Simulation summary

| Formula | Symmetry | System | Functional | Remark | Result | experimental value |
|---|---|---|---|---|---|---|
| CrPt2 intermetallic | Fmmm | neutral Cr_Pt center, calculated in a cell of 36 atoms | DFT-r2SCAN | - | DOS within ~0.4 eV of E_F 0.647 states/eV per atom; near-E_F spin polarization 2.41 %; cell spin magnetic moment 3.079 Bohr magnetons; largest atomic spin magnetic moment 3.239 Bohr magnetons | - |
| Ca2NH (calcium nitride hydride) | Fd-3m | - | PET-OMAD-S (machine-learned potential) | - | formation energy -0.89 eV/atom | - |
| Ir4Zn5 intermetallic | I4/mmm | - | DFT-PBEsol | - | elastic modulus C33 308.0 GPa; elastic modulus C44 93.59 GPa; ν_H 0.340; isotropic aggregate V_P 4.515 km s⁻¹; transverse wave speed c_T in a polycrystalline solid 2.225 km s⁻¹; θ_D from elastic constants 311.6 K | - |
| magnesium cadmium zinc oxide (Mg6CdZnO8) | Cmmm | Cu_Mg center (site 2 of 2), 1 of 12 replaced | PBEsol+U+SOC | - | calculated energy of the lowest unoccupied state relative to the highest occupied state 1.419 eV | - |
| Cd3 Hg2 S2 Te8 Zn5 | P1 | - | DFT-HSE06 | doubtful: it includes the strain energy of another functional's geometry | HgZn4STe4–HgCd4STe4 mixing energy (I-4 endmembers as reference) 4.257 meV atom⁻¹ | - |
| Mg2ZrIr3 | P2/m | Hf substituting for Zr, 1 in 8 | r²SCAN+SOC | - | DOS within ~0.4 eV of E_F 0.307 states/eV per atom | - |
| magnesium cadmium tin telluride (MgCdSn8Te10) | P4/m | - | PET-MAD-S 1.6 (machine-learned potential) | - | formation energy -0.36 eV/atom | - |
| Li2O | P42/mnm | (001) surface, 12.2 Å film | DFT-HSE06 | - | calculated electronic band gap 4.47 eV | bulk Li2O (Fm-3m): band gap = 8.0 eV (single crystal) |
| cesium manganese vanadium chloride (CsMnVCl6) | P312 | (11-20) face, 9.5 Å thick | WC | - | ionization potential (IP) 5.29 eV | - |
| zirconium niobium phosphide (ZrNb2P) | Cmcm | Hf_Nb center, 1 of 12 replaced | DFT-r2SCAN | - | lattice parameter along the a axis 3.545 Å; b lattice parameter 9.997 Å; lattice parameter c 8.047 Å; average bond length at the dopant site (11 nearest neighbors) 2.948 Å; relative variation of the volume per atom 0.702 % | - |
| Cd4 S1 Te4 Zn1 | R3m | P_Te center (site 1 of 4), 1 of 16 replaced | DFT-PBEsol | - | calculated maximum gap around the Fermi energy 0.276 eV; calculated energy of the lowest unoccupied state relative to the highest occupied state 0.000 eV | - |
| W2Mo13 intermetallic | P-1 | (110) face, 8.4 Å thick | HISS | doubtful: a label or description may not fit the structure that was computed | DOS within ~0.2 eV of E_F 0.562 states/eV per atom | - |
| Al2 In1 Ir2 Ni1 Ti3 | Amm2 | neutral Al_Ir center, relative to the pure elements, supercell of 27 atoms | PET-OMat-S (machine-learned potential) | - | formation energy 1.32 eV | - |
| TaCoAl2 | P4/mmm | (110) surface, 12.0 Å film | DFT-HSE06 | doubtful | work function Φ 4.42 eV | - |
| Mn5Ga6 | Immm | (001) surface, 17.7 Å film | EV93 | - | DOS within ~0.2 eV of E_F 0.582 states/eV per atom; near-E_F spin polarization -31.71 %; largest atomic spin magnetic moment 3.644 Bohr magnetons | - |
| Be4B | P4/nmm | neutral Be vacancy (11-fold site), 40-atom cell, B-rich | LAK | doubtful: it includes the strain energy of another functional's geometry | formation energy 1.04 eV | - |